First-principles data

gas-phase addition pathway from VOCl3 + BCl3 to V(BCl2O)Cl4
functional: ωB97X-D3(BJ)
Hirshfeld charge on V in the product: 0.41 e
Hirshfeld charge on B in the product: 0.22 e